DFT results

## Mg5S3Se2 [Cm], -2.4% biaxial strain in the (001) plane
DFT (LDA) results
mean atomic volume: 22.8 Å^3/atom